DFT results

A magnesium–titanium defect pair (MgHf–TiHf) in monoclinic HfO2 in P2_1/c (net magnetization 0 μB (q = -2), 1 μB (q = -3)) was studied in DD-r2SCAN (remark: the pair isn't bound at some charges; such values missed their lab check), where its emission width at 0 K (electron capture at charge -2) equals 0.61 eV.
Mg on Si's site next to interstitial C in 4H-SiC in P63mc (on the quasi-cubic site of Si, net spin 1 μB at charge -1 and 0 μB at charge -2) was studied in r2SCAN meta-GGA (remark: such values missed their lab check), where its emission width at 0 K (hole capture at charge -2) equals 0.44 eV.
Within DD-r2SCAN, a germanium–carbon defect pair (Ge_Si–C_i) in Si (net magnetization 1 μB (q = +1), 0 μB (q = 0)) (remark: such values missed their lab check) is found to have an emission width at 0 K (electron capture at charge +1) of 0.14 eV and an emission width at 0 K (hole capture at charge 0) of 0.13 eV.
An arsenic–arsenic defect pair (AsN–AsN) in GaN (net magnetization 1 μB (q = +1), 0 μB (q = 0)) was studied in r2SCAN meta-GGA (remark: such values missed their lab check), where its emission width at 0 K (electron capture at charge +1) equals 0.36 eV.